Within LAK on r2SCAN geometries, an O atom (bonded to 3 In and 1 Ga; 3.67 Å from the defect) at an O vacancy holding one H (charge +1; as H on metal; the missing O was bonded to 3 In and 1 Ga; nearest metals Ga at 1.9 Å, In at 2.5 Å, In at 2.5 Å, In at 2.6 Å and Ga at 3.3 Å) in underdense amorphous InGaZnO4 of density 5.53 g/cm³ (remark: such values missed their lab check; a learned potential made the glass) is found to have a ¹⁷O C_Q of 1.44 MHz.